Computed values

Crystal, Symmetry, Functional, Formation energy [eV per atom]
AlInO3, "R32, no. 155", r2SCAN+D3(BJ), -2.52